DFT results

r2SCAN+rVV10 run on KIrTe3 (P21/m) finished: volume = 30.7 Å³/atom
r²SCAN run on Sr2Ca3CdO6 (Fddd) finished: formation energy = -2.80 eV/atom
HSE run on MgAl2O4 spinel (Fd-3m) finished: calculated band gap = 7.21 eV
r2SCAN+rVV10 run on Cs2Ba25Ti2O28 (I4mm) (remark: the magnetic order is undecided) finished: largest atomic moment = 0.17 μB, magnetisation = 0.01 T, size of the spin polarisation at Fermi level = 3 %
r2SCAN+rVV10 run on Zn3Al2Sn3As8 (I-43m) finished: volume = 24.5 Å³/atom
r²SCAN run on Sc5Pd9ZnSn4 (I-4), (110) surface finished: work function = 3.93 eV
r²SCAN run on Ta2Co5Ni (Amm2) finished: lead of parallel spins over the best other order = 8 meV per magnetic atom
r²SCAN run on Ba16Hf15TeO48 (R3m) finished: density = 8.16 g/cm³, energy above competing phases = 21 meV/atom, cohesive energy = 6.87 eV/atom
r²SCAN run on Mg3Hf5O13(100) slab (P1) finished: surface energy = 1.59 J/m2
LDA against the same mixture relaxed again run on Hf3TaMo4C8 (P63/mmc), compare: mixture finished: energy in LDA above the mixture of its competing phases = 21 meV per atom
r²SCAN run on Ta4Ni2Pt3 (Cmmm), neutral Ni vacancy, Ni-rich finished: formation energy = 1.85 eV
r²SCAN run on TaPd12Tl3 (P4/mmm) finished: magnetic moment = 0.00 μB/atom